Q: What does LDA give for Pb3Si5C6Ge2 (space group P3m1)?
A: The mean density of states in a window of roughly ±0.4 eV centred on E_F is 0.236 states/eV per atom.

Q: What does LDA give for Nb2V2TaSi10 (space group No. 139)?
A: The mean density of states in a window of roughly ±0.4 eV centred on E_F is 0.384 states/eV per atom.

Q: What does optB88-vdW give for 4Hc-TaSe2 (strained +2.25% in shear between [11-20] and [0001])?
A: The mean density of states in a window of roughly ±0.4 eV centred on E_F is 0.688 states/eV per atom.

Task: estimate the r2SCAN+rVV10 result for In3Ni2Ag4Au3 (space group No. 156).
Answer: mean density of states in a window of roughly ±0.4 eV centred on E_F 0.472 states/eV per atom

Q: What does PBEsol give for Si4Ge7C5 (space group No. 6)?
A: The mean density of states in a window of roughly ±0.4 eV centred on E_F is 0.199 states/eV per atom.

Q: What does rev-vdW-DF2 give for C12H36Br2P4Tc (space group No. 121)?
A: The mean density of states in a window of roughly ±0.4 eV centred on E_F is 0.060 states/eV per atom, the spin polarisation of the electronic states near the Fermi level is -69.44 % and the largest atomic spin magnetic moment is 0.785 μB.

Task: estimate the PBEsol result for PbPd8Mg6As (space group No. 10).
Answer: mean density of states in a window of roughly ±0.4 eV centred on E_F 0.385 states/eV per atom

Task: estimate the vdW-DF-cx result for IrGe4 (space group P3121) (-4.5% biaxial strain in the (0001) plane, other dimensions held).
Answer: mean density of states in a window of roughly ±0.4 eV centred on E_F 0.241 states/eV per atom

Q: What does PBEsol give for Hf2Pr2O5S2 (space group No. 139) (same cell size and shape as Pr2Ti2O5S2)?
A: The mean density of states in a window of roughly ±0.4 eV centred on E_F is 1.052 states/eV per atom, the spin polarisation of the electronic states near the Fermi level is 98.55 % and the largest atomic spin magnetic moment is 1.859 μB.

Q: What does LDA give for TiPt3TeSe7 (space group No. 156) (at 1 GPa)?
A: The mean density of states in a window of roughly ±0.4 eV centred on E_F is 0.398 states/eV per atom.

Q: What does HSE06 give for Pb3AuPd12 (space group No. 123)?
A: The mean density of states in a window of roughly ±0.4 eV centred on E_F is 0.403 states/eV per atom.

Q: What does r²SCAN give for TlCuSeS (space group No. 81)?
A: The mean density of states in a window of roughly ±0.4 eV centred on E_F is 0.162 states/eV per atom.

Task: estimate the PBEsol result for ordered Hf0.25Zr0.25Ti0.5PdCuGa (space group No. 121) (at 2.5 GPa).
Answer: mean density of states in a window of roughly ±0.4 eV centred on E_F 0.422 states/eV per atom

Q: What does BEEF-vdW give for Al3Sc9O2 (space group No. 164)?
A: The mean density of states in a window of roughly ±0.4 eV centred on E_F is 0.864 states/eV per atom.

Q: What does LDA give for P (space group No. 67) (remark: doubtful: it relaxed to a cell whose proportions differ from the given one's by over 8%)?
A: The mean density of states in a window of roughly ±0.4 eV centred on E_F is 0.449 states/eV per atom.

Q: What does PBEsol give for Ta5ZrB6 (space group No. 12) (under biaxial strain of +2% in the (001) plane)?
A: The mean density of states in a window of roughly ±0.4 eV centred on E_F is 0.212 states/eV per atom, the energy relative to the unstrained structure is 14.08 meV/atom and the average of the two in-plane principal stresses (tension taken as positive) is 9.244 GPa.

Q: What does r²SCAN give for Hf7SiC2N2 (space group No. 25)?
A: The mean density of states in a window of roughly ±0.4 eV centred on E_F is 0.442 states/eV per atom.

Task: estimate the PBEsol result for ordered Mg0.5Zn0.5ZrPt2 (space group No. 166) (R-3m site ordering, fraction of unlike pairs = 100%).
Answer: mean density of states in a window of roughly ±0.4 eV centred on E_F 0.533 states/eV per atom

Q: What does OFR2 give for MnCo3Al2Ga2 (space group P4/mmm) (P4/mmm order with 17% unlike pairs)?
A: The mean density of states in a window of roughly ±0.4 eV centred on E_F is 0.452 states/eV per atom, the spin polarisation of the electronic states near the Fermi level is 0.50 % and the largest atomic spin magnetic moment is 2.508 μB.

Q: What does r²SCAN give for Pd9Fe2Mg (space group No. 139) (I4/mmm site ordering, fraction of unlike pairs = 67%)?
A: The mean density of states in a window of roughly ±0.4 eV centred on E_F is 0.701 states/eV per atom, the spin polarisation of the electronic states near the Fermi level is -29.17 %, the largest atomic spin magnetic moment is 3.587 μB and the energy relative to the ordered P4/mmm structure is 2.154 meV/atom.

Q: What does PBEsol give for Zn7CaO12 (space group No. 204) (same cell size and shape as CaMn7O12)?
A: The mean density of states in a window of roughly ±0.4 eV centred on E_F is 0.722 states/eV per atom.

Task: estimate the r²SCAN result for MgNiGaO4 (space group Imma) (+1% biaxial strain in the (100) plane, other dimensions held).
Answer: mean density of states in a window of roughly ±0.4 eV centred on E_F 0.140 states/eV per atom, spin polarisation of the electronic states near the Fermi level 99.36 %, largest atomic spin magnetic moment 0.917 μB, energy relative to the unstrained structure 2.531 meV/atom and average of the two in-plane principal stresses (tension taken as positive) 4.466 GPa

Q: What does BEEF-vdW give for VNb2Mn3 (space group I4/mmm) (on the lattice of TaNb2Mn3)?
A: The mean density of states in a window of roughly ±0.4 eV centred on E_F is 0.616 states/eV per atom.

Q: What does rev-vdW-DF2 give for Nb2W3S2Se8 (space group P3m1)?
A: The mean density of states in a window of roughly ±0.4 eV centred on E_F is 0.456 states/eV per atom.